Calculated properties

Crystal & Space group & System & Theory & Energy per atom referenced to the Pa3̄ structure [meV/atom] \\
\hline
carbon dioxide (CO₂) & P4₂/mnm & P41212 before optimization & r2SCAN+D3(BJ) & 8.81 \\